DFT results

r2SCAN on HSE06 geometries run on monoclinic ZrO2, substitutional vanadium on the Zr site, charge 0, spin 1/2, about C1 symmetry, nucleus: O with 1 V at 1.76 Å and 2 Zr at 2.27 to 2.28 Å, 1.76 Å from the atom with the most spin finished: electric quadrupole interaction constant eQV_zz/h of O-17 = -1.57 MHz, net spin within the atom's Voronoi cell = -0.050 electrons
r2SCAN on HSE06 geometries run on rutile SnO2 in P42/mnm, substitutional Ca on the Sn site (CaSn), charge +1, spin 3/2, about Cs symmetry, nucleus: O with 3 Sn at 2.04 to 2.12 Å, 2.8 Å from the atom with the most spin, mean of 2 alike (remark: the ground state is unsure) finished: electric quadrupole interaction constant eQV_zz/h of O-17 = 5.70 MHz, net spin within the atom's Voronoi cell = 0.073 electrons
r2SCAN on HSE06 geometries run on m-HfO2, Nb–vacancy complex (NbHf–VO), charge +2, spin 1/2, on the O site with 3 Hf at a mean 2.08 Å, about C1 symmetry, nucleus: O with 3 Hf at 2.17 to 2.24 Å and 1 Nb at 2.18 Å, 2.18 Å from the atom with the most spin finished: electric quadrupole interaction constant eQV_zz/h of O-17 = 0.63 MHz, net spin within the atom's Voronoi cell = 0.018 electrons
r2SCAN on HSE06 geometries run on α-quartz SiO2, Hf–Zr complex (HfSi–ZrSi), charge +1, spin 1/2, about C1 symmetry, nucleus: O with 1 Si at 1.62 Å and 1 Zr at 1.93 Å, 2.48 Å from the atom with the most spin finished: electric quadrupole interaction constant eQV_zz/h of O-17 = -2.32 MHz, net spin within the atom's Voronoi cell = 0.085 electrons
r2SCAN on HSE06 geometries run on tetragonal GeO2, N–Si complex (NO–SiGe), charge 0, spin 1/2, about C2v symmetry, nucleus: O with 1 Si at 1.80 Å and 2 Ge at 1.89 to 1.93 Å, 2.58 Å from the atom with the most spin, mean of 4 alike finished: electric quadrupole interaction constant eQV_zz/h of O-17 = 7.24 MHz, net spin within the atom's Voronoi cell = 0.018 electrons
HSE06 hybrid DFT run on sapphire (Al2O3), Cl–Ga complex (ClO–GaAl), charge 0, spin 1/2, about C1 symmetry, nucleus: O with 3 Al at 1.81 to 1.91 Å, 2.47 Å from the atom with the most spin (remark: this charge is never the stable one; the sign means little, as η is near 1) finished: electric quadrupole interaction constant eQV_zz/h of O-17 = 2.74 MHz, asymmetry of the EFG tensor = 0.93
r2SCAN on HSE06 geometries run on rutile TiO2, substitutional Os on the Ti site (OsTi), charge -1, spin 1/2, about C2h symmetry, nucleus: O with 2 Ti at 1.89 to 1.95 Å and 1 Os at 2.02 Å, 2.02 Å from the atom with the most spin, mean of 2 alike finished: electric quadrupole interaction constant eQV_zz/h of O-17 = -3.44 MHz, net spin within the atom's Voronoi cell = 0.051 electrons
r2SCAN on HSE06 geometries run on zircon-type HfSiO4, substitutional Sn on the Hf site (SnHf), charge -1, spin 1/2, about D2d symmetry, nucleus: O with 1 Si at 1.61 Å, 1 Hf at 2.17 Å and 1 Sn at 2.20 Å, 2.2 Å from the atom with the most spin, mean of 4 alike (remark: this charge is never the stable one) finished: electric quadrupole interaction constant eQV_zz/h of O-17 = 3.04 MHz, net spin within the atom's Voronoi cell = 0.071 electrons
DD-PBE0 on HSE06 geometries run on bixbyite In2O3 in Ia-3, N on O's site next to a vacancy of In, charge 0, spin 1, on the In site with 6 O at a mean 2.19 Å, about C1 symmetry, nucleus: O with 4 In at 2.17 to 2.22 Å, 2.91 Å from the atom with the most spin (remark: the sign means little, as η is near 1) finished: electric quadrupole interaction constant eQV_zz/h of O-17 = -0.94 MHz
r2SCAN on HSE06 geometries run on ordered Hf0.5Zr0.5O2 in Pc, Si–W complex (SiHf–WHf), polar orthorhombic phase, Hf and Zr in alternate (001) planes, charge -1, spin 3/2, about C1 symmetry, nucleus: O with 1 Si at 1.67 Å and 2 Zr at 2.16 to 2.32 Å, 3.15 Å from the atom with the most spin finished: electric quadrupole interaction constant eQV_zz/h of O-17 = -4.55 MHz, net spin within the atom's Voronoi cell = 0.031 electrons
r2SCAN on HSE06 geometries run on zircon (ZrSiO4), oxygen divacancy (VO–VO), charge -3, spin 1/2, about C1 symmetry, nucleus: O with 1 Si at 1.61 Å and 2 Zr at 2.18 to 2.42 Å, 3.73 Å from the atom with the most spin (remark: the sign means little, as η is near 1) finished: electric quadrupole interaction constant eQV_zz/h of O-17 = -2.43 MHz
r2SCAN on HSE06 geometries run on 3C-GaP, N–O complex (NP–OP), charge 0, spin 1/2, about Cs symmetry, nucleus: O with 3 Ga at 1.98 to 2.00 Å, part of the defect, 3.08 Å from the atom with the most spin finished: electric quadrupole interaction constant eQV_zz/h of O-17 = 6.77 MHz, net spin within the atom's Voronoi cell = 0.073 electrons
r2SCAN on HSE06 geometries run on cubic Y2O3 in Ia-3, Ca–Ge complex (CaY–GeY), charge +2, spin 1, on the Y site with 6 O at a mean 2.28 Å and the Y site with 6 O at a mean 2.28 Å, about C1 symmetry, nucleus: O with 3 Y at 2.25 to 2.35 Å, 4.65 Å from the atom with the most spin finished: electric quadrupole interaction constant eQV_zz/h of O-17 = -13.2 MHz, net spin within the atom's Voronoi cell = 0.743 electrons
r2SCAN on HSE06 geometries run on antiferrodistortive SrTiO3, substitutional Mo on the Ti site (MoTi), charge 0, spin 1, about C4h symmetry, nucleus: O with 1 Ti at 1.88 Å, 1 Mo at 2.02 Å and 4 Sr at 2.78 to 2.80 Å, 2.02 Å from the atom with the most spin, mean of 2 alike (remark: some of the distortion may be the host's own) finished: electric quadrupole interaction constant eQV_zz/h of O-17 = -1.37 MHz, net spin within the atom's Voronoi cell = 0.050 electrons
r2SCAN on HSE06 geometries run on magnesium oxide MgO in Fm-3m, B–Ti complex (BMg–TiMg), charge +1, spin 1, about C1 symmetry, nucleus: O with 4 Mg at 2.01 to 2.08 Å and 1 Ti at 2.08 Å, 2.08 Å from the atom with the most spin finished: electric quadrupole interaction constant eQV_zz/h of O-17 = 1.58 MHz, net spin within the atom's Voronoi cell = 0.024 electrons